{"compound": "Lu2BiAsO8", "space_group": "C2", "method": "r2SCAN", "As-site bond length averaged over the 6 nearest neighbours [Å]": 2.090}
{"compound": "ScAsO4", "space_group": "P21/c", "method": "r2SCAN", "As-site bond length averaged over the 6 nearest neighbours [Å]": 1.852}
{"compound": "Na2YAsO4", "space_group": "P2/m", "method": "r2SCAN", "As-site bond length averaged over the 6 nearest neighbours [Å]": 2.225}
{"compound": "Sn2As2Te5", "space_group": "Cm", "method": "r2SCAN", "As-site bond length averaged over the 6 nearest neighbours [Å]": 3.010}
{"compound": "BaAgAsSe3", "space_group": "P21/m", "method": "r2SCAN", "As-site bond length averaged over the 6 nearest neighbours [Å]": 2.795}
{"compound": "ScAsSe3", "space_group": "P21/m", "method": "r2SCAN", "As-site bond length averaged over the 6 nearest neighbours [Å]": 2.741}